Computed values

Within r²SCAN, a Ga atom (bonded to 4 O; 3.99 Å from the defect) at an O vacancy holding two H (charge +2; as one H on metal and a hydroxyl; the missing O was bonded to 3 In and 1 Ga; nearest metals Ga at 1.9 Å, In at 2.3 Å, In at 2.4 Å, In at 2.6 Å and In at 3.5 Å) in underdense amorphous InGaZnO4 of density 5.53 g/cm³ (remark: such values missed their lab check; a learned potential made the glass; includes a lasting rearrangement of the glass) is found to have a C_Q(⁷¹Ga) of 17.8 MHz and a quadrupole asymmetry parameter η of 0.29.